gaseous SiBrI, name: bromoiodosilylene by r2SCAN-D4//ωB97X-D3(BJ) (remark: this method's mean absolute error is over its lab check's limit) => vertical ionization energy 9.01 eV
polar o-phase (Pca21) HfO2 (101) film with 6 layers of metal ions and vacuum on both sides, polar c axis, 1 O²⁻ moved from the negative face to the positive face per 1×2 surface supercell of 73 Å² by r2SCAN on r2SCAN+rVV10 geometries (remark: not checked against measurements) => surface energy (mean of both faces) 1.88 J/m², energy relative to the bulk monoclinic (P21/c) phase 773.1 meV per cation, energy of the crystal that it was cut from relative to the bulk monoclinic (P21/c) phase 61.7 meV per cation, energy change from the bare film (per pair of charges put on the faces, negative if favorable) -1.858 eV, vacuum level at the polarization's positive face minus that at its negative face 0.27 eV
amorphous In-Zn oxide (In:Zn = 1:1), In atom (neighbours O at 2.07, 2.14, 2.18 and 2.25 Å; H at 1.83 Å; nearest metal Zn at 2.98 Å; 1.83 Å from the defect) at an O vacancy holding two H (charge +1; as two H on metals; the missing O was bonded to 2 In and 1 Zn; nearest metals Zn at 1.8 Å, In at 2.1 Å, In at 2.2 Å, In at 3.2 Å and In at 3.4 Å) by r²SCAN (remark: a learned potential made the glass; the structure isn't a minimum in HSE06; this form is never the stable one in HSE06) => net s spin on the atom (in its PAW sphere) 0.001 electrons, net p spin on the atom (in its PAW sphere) 0.003 electrons, net d spin on the atom (in its PAW sphere) 0.003 electrons
CH3CH(CH3)O* on Cu(111) by RPBE//rev-vdW-DF2 (remark: the same calculation in rev-vdW-DF2 missed its lab check) => formation energy (against CH4(g), H2O(g) and H2(g)) 3.09 eV
amorphous SiO2 surface at a coverage of 4.1 OH per nm², surface O atom (bonded to Si, and to Mg of the adsorbate; 2.0 Å below the adsorbate-free surface's top heavy atom) beside the adsorbed product of the step O-H* + O-Mg(C5H5)* → (O)2Mg* + CpH (earlier: MgCp2 binds at O-H and loses Cp as CpH), surface coverage 0.69 nm⁻² by r2SCAN on r2SCAN+rVV10 geometries (remark: one small patch, and a learned potential made the glass; the surface is metastable, as it has a lower form; the product may have lower forms) => Bader charge of O (ground state) -1.58 e, Bader charge of O (with the core hole, counting its charge) -0.88 e
clean Ir(111) surface, C atom (in CH3Cl2Si; bonded to 3 H and Si) of reacted SiMeCl3 (split into CH3Cl2Si (on Ir) and Cl (on Ir)), surface coverage 0.98 nm⁻² by PBEsol ΔSCF on r2SCAN+rVV10 geometries (remark: not checked against measurements; other products may be lower) => core-level C 1s binding-energy shift (relative to C bonded to 3 H and Si in gaseous SiMeCl3, after adding the adsorbate-free surface's work function) -1.70 eV
Ir(111) under a methylated silica monolayer that faces it with 4 metal-bound oxygens per Si8O12 cell, simplified model of a low-permittivity dielectric by r2SCAN+rVV10 (remark: an idealized interface) => shortest Ir-O distance 1.98 Å, shortest Ir-Si distance 3.33 Å, work function including the monolayer's own dipole 4.45 eV, Bader charge of the monolayer per cell -2.12 e
gaseous Ir(OMe)3⁻, doublet, anion of: trimethoxoiridium by ωB97X-D3(BJ) => Hirshfeld charge on the Ir atom 0.13 e, least positive Hirshfeld charge on one methoxo ligand -0.40 e, most positive Hirshfeld charge on one methoxo ligand -0.33 e, Hirshfeld spin population on the Ir atom 0.78, lowest Hirshfeld spin population on one methoxo ligand 0.00, highest Hirshfeld spin population on one methoxo ligand 0.11
gaseous SeCl(NEt2) by PBE0-D3(BJ) => Se-Cl distance (centre to ligand) 2.228 Å, Se-N distance (centre to ligand) 1.781 Å, intrinsic atomic orbital charge on the central Se 0.41 e, Bader charge on the central Se 0.69 e
a shorted capacitor of wurtzite Al0.67Sc0.33N (0001) between Pt(111) electrodes, 8 cation planes thick, ordered alloy with zigzag chains of the rarer cation, fcc Pt strained to fit the film, abrupt single-domain model, with Al in place of all the outermost cations at its top interface, polarized toward the top interface, at the interface that the polarization points toward by r2SCAN+rVV10 (remark: not checked against measurements) => areal density of contacts from the film's Al to the electrode's Pt 21.7 per nm², shortest length of contacts from the film's Al to the electrode's Pt 2.49 Å, mean length of contacts from the film's Al to the electrode's Pt 2.73 Å
amorphous In-Ga-Zn oxide (In:Ga:Zn = 2:1:1), H atom (neighbours In at 1.88 Å (which has 4 O), In at 2.19 Å (5 O); nearest O at 2.73 and 2.89 Å) at an O vacancy holding one H (charge +1; as H on metal; the missing O was bonded to 4 In; nearest metals In at 2.0 Å, In at 2.3 Å, In at 2.5 Å, In at 2.7 Å and In at 3.6 Å) by r²SCAN (remark: such values missed their lab check, which had only other elements; a learned potential made the glass) => quadrupole coupling C_Q of ²H 0.042 MHz, field-gradient asymmetry η 0.36
gas-phase reaction AlH2(EtCp) → AlH + cyclo[C(CH2CH3)CHCH2CHCH] by PBE0-D3(BJ) (remark: the same calculation in ωB97M-V missed its lab check on main-group barriers; the saddle lies below the separated products; a bond opens before this saddle, over an unknown barrier) => activation enthalpy at 298 K (one step) 189.7 kJ/mol, activation entropy at 298 K and 1 bar (one step) -8 J/(mol K)
polar orthorhombic (Pca21) ZrO2 with Ni on 6.25% of the cation sites and compensating vacancies on 3.12% of the O sites, stress-free, one quasi-random Zr30Ni2O62 cell, uniform polarization reversal with oxygen crossing the cation planes, through Pbcm by r²SCAN (remark: not checked against measurements) => switching barrier 150.8 meV per formula unit, energy of the reversed state relative to the start, with the dopants left in place 28.1 meV per formula unit, spontaneous polarization (half the charge switched along c) 71.3 μC/cm²
2-atom Mo nucleus on an Al(111) substrate, most stable structure located, not reacted with the substrate by PBEsol (remark: the same calculation in r2SCAN+rVV10 missed its lab check; rests on an intact structure that is metastable against reacting with the surface) => binding energy per atom against isolated adatoms (positive if bound) 1.04 eV, energy to detach one atom as an isolated adatom 2.07 eV, energy per atom relative to the bulk metal 2.43 eV, binding energy per atom against free atoms (positive if bound) 4.69 eV
Ru(0001), with a full layer of H in fcc hollows versus methylated amorphous SiO2 (a model of SiOCH), with 2.8 Si-CH3 and 1.4 OH per nm², initial uptake of bis(ethylcyclopentadienyl)ruthenium after the inhibitor (dimethylamino)trimethylsilane (100 Pa; a full layer wherever it stays), precursor pressure at the surface 10 Pa by transition-state theory on optB88-vdW//r2SCAN+rVV10 (no better than guessing on published processes) (remark: r2SCAN+rVV10 missed its lab check on sticking probabilities; first steps on ideal surfaces, not a film's selectivity; one patch of a glass that a learned potential made; the slab may have a lower form; this approach missed its lab check on selectivity; uptake on H-covered Ru may be too high) => log10 of the uptake rate on H-covered Ru over that on SiOCH (150 °C) 11.0, log10 of the uptake rate on H-covered Ru over that on SiOCH (250 °C) 7.8, log10 of the uptake rate on H-covered Ru over that on SiOCH (350 °C) 5.8
gas-phase electron-impact dissociative ionization e + FCO → CF⁺ + O + 2e by PBE0-D3(BJ)//ωB97X-D3(BJ) (remark: not checked against measurements) => thermochemical threshold energy at 0 K 16.37 eV
gas-phase InO(OH) fragmenting into In(OH) and atomic oxygen by PBE0-D3(BJ)//ωB97X-D3(BJ) (remark: not checked against measurements) => bond dissociation energy at 0 K 2.25 eV
loss of one H atom from adsorbed HCOOH to the Ru(0001) surface, leaving COOH* and H*, at a CO precoverage of 9.8 per nm², surface cell area 1.02 nm² by harmonic transition-state theory on RPBE//rev-vdW-DF2 => log10 of the forward rate constant in s⁻¹ (200 °C) -0.9, log10 of the forward rate constant in s⁻¹ (300 °C) 1.4, log10 of the forward rate constant in s⁻¹ (400 °C) 3.0, log10 of the backward rate constant in s⁻¹ (300 °C, per site at unit coverages) 3.6
gas-phase electron-impact dissociative ionization e + COBr2 → COBr⁺ + Br + 2e by CCSD(T)//ωB97X-D3(BJ) (remark: not checked against measurements) => thermochemical threshold energy at 0 K 10.62 eV
tetragonal (P42/nmc) HfO2 doped with 6.25 at.% Si (cation basis), in-plane cell vectors of the polar phase's (001) plane scaled by +2% biaxial strain, own orientation of lowest energy, one special quasi-random Hf30Si2O64 cell by r2SCAN+rVV10 (remark: the tetragonal cell is distorted, and is tetragonal only on average) => volume per cation site 33.96 Å³, mean in-plane stress (positive if tensile) 4.9 GPa
amorphous phase of InGaZnO4 (3 K/ps quench), O atom (bonded to 1 In, 1 Ga and 2 Zn; 2.87 Å from the defect) at an O vacancy holding two H (charge +2; as one H on metal and a hydroxyl; the missing O was bonded to 3 Ga; nearest metals Ga at 1.6 Å, Ga at 2.1 Å, Ga at 2.7 Å, Ga at 2.9 Å and In at 3.4 Å) by HSE06 on r2SCAN geometries (remark: such values missed their lab check; a learned potential made the glass; includes a lasting rearrangement of the glass) => quadrupole coupling C_Q of ¹⁷O -3.04 MHz
bare TiN(100) versus hydroxylated monoclinic ZrO2(-111), with 4.5 bridging OH per nm², initial uptake of tetrakis(dimethylamido)zirconium after the inhibitor (dimethylamino)trimethylsilane (100 Pa; a full layer wherever it stays), precursor at 10 Pa by transition-state theory on r2SCAN+rVV10 (no better than guessing on published processes) (remark: this method missed its lab check on sticking probabilities; first steps on ideal surfaces, not a film's selectivity; this approach missed its lab check on selectivity) => log10 of the uptake rate on TiN(100) over that on ZrO2 (150 °C) 45.6
isolated Mo⁰–Tl⁰ atom pair, lowest-lying state found, unrestricted orbitals by scalar-relativistic r2SCAN => net number of unpaired spins (0.9 Å apart) 1, net number of unpaired spins (1 Å apart) 1, net number of unpaired spins (1.1 Å apart) 1, net number of unpaired spins (1.2 Å apart) 1, net number of unpaired spins (1.4 Å apart) 1, net number of unpaired spins (2 Å apart) 5
tantalum tetratelluride (TaTe4) [#124], relaxed using the r2SCAN functional by r²SCAN (remark: without dispersion, so weakly bound layers or chains may lie too far apart) => ballistic conductance per area (across the (001) plane) 0.250 ×10¹⁵ S/m², ballistic conductance per area (across the (100) plane) 0.123 ×10¹⁵ S/m², ballistic conductance per area (across the (110) plane) 0.122 ×10¹⁵ S/m², ballistic conductance per area (across the (101) plane) 0.205 ×10¹⁵ S/m², ballistic conductance per area (across the (111) plane) 0.182 ×10¹⁵ S/m²
monoclinic ZrO2 [P21/c], F on O's site next to a vacancy of O, charge 0, spin 1/2, on the O site with 4 Zr at a mean 2.21 Å and the O site with 3 Zr at a mean 2.09 Å, about C1 symmetry, nucleus: Zr with 6 O at 2.09 to 2.26 Å, 3.34 Å from the atom with the most spin by PBEsol on HSE06 geometries (remark: not checked against measurements) => quadrupole coupling eQVzz/h of ⁹¹Zr -38.0 MHz
Al3Sc [Pm-3m], antisite disorder, long-range order parameter 0.49, where 1 is ordered and 0 random, atoms at rest, averaged over directions by r2SCAN + Kubo-Greenwood on PBEsol geometries (remark: not checked against measurements) => residual resistivity 87.4 μΩ cm
Rh(PF3) adsorbed on Rh(111) precovered with 3.0 PF3 per nm², 1.01 nm² cell by rev-vdW-DF2 => shortest bond from adsorbate Rh to surface Rh 2.53 Å, Rh-P bond length within the adsorbate 2.15 Å, F-P bond length within the adsorbate 1.58 Å
the reaction Hf(NH2)Cl4* + H* → Hf(NH2)Cl3* + HCl* on Hf/N-terminated HfN(100) by harmonic transition-state theory on rev-vdW-DF2 (remark: this method missed its lab check on barriers; the program warned about an electronic state; close to its periodic image, so may depend on the cell's size; freeing the products takes more than this barrier; only an estimate, as no saddle converged; a reactant or product has no intact minimum) => log10 of the forward rate constant in s⁻¹ (200 °C, per site at unit coverages) -8.5, log10 of the forward rate constant in s⁻¹ (300 °C, per site at unit coverages) -4.7, log10 of the forward rate constant in s⁻¹ (400 °C, per site at unit coverages) -2.1
*NH2 → *NH + *H on the Al/Ni-terminated NiAl(110) facet by rev-vdW-DF2 (remark: not checked against measurements) => reaction energy (each species adsorbed separately) -0.17 eV
reaction SiH2I2* → SiH2I* + I* on Si-terminated PtSi(011) (axes b < a < c) precovered with 6.3 Cl per nm², surface cell area 1.58 nm² by optB88-vdW//rev-vdW-DF2 (remark: the same calculation in rev-vdW-DF2 missed its lab check on clean surfaces' barriers; the barrier may be too high, as the path starts above the reactants' lowest state; the layer rearranges into a higher form than its reference, and a lower one may exist; it binds differently on the clean surface) => energy of the transition state less that on the clean surface, both relative to the gas 1.73 eV
amorphous phase of In-Ga-Zn-O with 2:2:1 cation stoichiometry, In atom (bonded to 6 O at 2.12 to 2.61 Å), defect-free, melt-quenched sample 1 by HSE06 on r2SCAN geometries (remark: such values missed their lab check, which had only other elements; a learned potential made the glass) => quadrupole coupling C_Q of ¹¹⁵In 331 MHz
the gas-phase dissociative electron attachment e⁻ + Ta(NtBu)(NMe2)2 → Ta(NMe2)2⁻ + NtBu by r2SCAN-D4//ωB97X-D3(BJ) (remark: not checked against measurements) => thermochemical threshold energy at 0 K 5.85 eV